Computed values

rhombohedral Li3TaSSe3 (space group R3m, no. 160), As atom occupying a Se lattice site (AsSe), 1 in 12 / PBEsol / substitutional energy 2.75 eV
Mg2CuGaSe4 (space group I-42m), Cl substituting for Se, 1 in 20 / r2SCAN / substitutional energy 0.43 eV
enargite-type Cu3SbS4, Pd atom occupying a Sb lattice site (PdSb), 1 in 4 / SevenNet-0 (machine-learned potential) / substitutional energy 0.12 eV
monoclinic Li6S2Se (space group C2/m, no. 12), P atom occupying a S lattice site (PS), 1 in 8 / r2SCAN / substitutional energy 3.58 eV
tetragonal Ga6AlAs7 (space group I-4m2, no. 119), P atom occupying an As lattice site (PAs) (site 4 of 4), 1 in 14 / PET-OMat-S (machine-learned potential) / substitutional energy -0.19 eV
rhombohedral Hf2Zr2WC5 (space group R3m, no. 160), Na atom occupying a Hf lattice site (NaHf) (site 2 of 2), 1 in 6 / PET-OMat-S (machine-learned potential) / substitutional energy 6.66 eV
cubic Sc4Ir7Ge6 (space group Im-3m, no. 229), Ga atom occupying a Ge lattice site (GaGe), 1 in 12 / HSE06 / substitutional energy 0.24 eV
tetragonal Cu2ZnSnSe4 (copper zinc tin selenide) (space group I-42m, no. 121), Te atom occupying a Cu lattice site (TeCu), 1 in 8 / SevenNet-0 (machine-learned potential) / substitutional energy 1.32 eV
tetragonal Y4SiGeS2 (space group I-4m2, no. 119), P atom occupying a Ge lattice site (PGe), 1 in 4 / r²SCAN+SOC / substitutional energy -1.94 eV
MgY4Ga3 (space group P4/mmm), Zn substituting for Mg, 1 in 4 / LDA (remark: doubtful: it includes the strain energy of another functional's geometry) / substitutional energy -0.73 eV
monoclinic NbWMoSe6 (space group Cm, no. 8), As atom occupying a Se lattice site (AsSe) (site 3 of 6), 1 in 18 / r²SCAN+D3(BJ) / substitutional energy 1.57 eV
tetragonal SrAgCu (space group I-4m2, no. 119), Pt atom occupying a Cu lattice site (PtCu), 1 in 10 / HSE06 / substitutional energy -1.34 eV
Ti2AgAl3 (space group R-3m), Hg substituting for Al, 1 in 12 / r²SCAN+D3(BJ) (remark: doubtful: it includes the strain energy of another functional's geometry) / substitutional energy 1.05 eV
MgYSc4 (space group P4/mmm), Hf substituting for Y, 1 in 4 / HSE06 (remark: doubtful: it includes the strain energy of another functional's geometry) / substitutional energy 0.31 eV
YSc3In3N7 (space group Cm), Hg substituting for In (site 2 of 3), 1 in 9 / r2SCAN / substitutional energy 3.41 eV
cubic TiCr2 (space group Fd-3m, no. 227), Be atom occupying a Cr lattice site (BeCr), 1 in 16 / BEEF-vdW (remark: doubtful: it includes the strain energy of another functional's geometry) / substitutional energy 0.58 eV
cubic Cr23C6 (space group Fm-3m, no. 225), Si atom occupying a C lattice site (SiC), 1 in 6 / PBEsol / substitutional energy 1.89 eV
tetragonal LiAgCl2 (space group I-42d, no. 122), Se atom occupying a Cl lattice site (SeCl), 1 in 16 / SCAN+rVV10 (remark: doubtful: it includes the strain energy of another functional's geometry) / substitutional energy 2.15 eV
TaS4 (space group C2/c), I substituting for S (site 4 of 4), 1 in 32 / r²SCAN+D3(BJ) / substitutional energy 0.30 eV
stannite CZGS, Ca atom occupying a Cu lattice site (CaCu), 1 in 10 / PET-OMat-S+D3(BJ) (machine-learned potential) / substitutional energy -2.05 eV
MgHg3Se2Te2 (space group Pmm2), Ga substituting for Hg (next to 2 Se and 2 Te), 1 in 12 / rev-vdW-DF2 (remark: doubtful: it includes the strain energy of another functional's geometry) / substitutional energy -0.36 eV
fluorite-type platinum dialuminide, W atom occupying a Pt lattice site (WPt), 1 in 8 / PET-OMat-S (machine-learned potential) / substitutional energy 4.63 eV
Nb3ReSe8, W substituting for Nb (site 3 of 3) in a sheet, 1 in 9 / HSE06 (remark: doubtful: the cell isn't fully relaxed) / substitutional energy 1.43 eV
monoclinic Ca6AuZn5 (space group C2/m, no. 12), In atom occupying a Zn lattice site (InZn) (next to 8 Ca), 1 in 15 / PET-MAD-S 1.6 (machine-learned potential) / substitutional energy -0.59 eV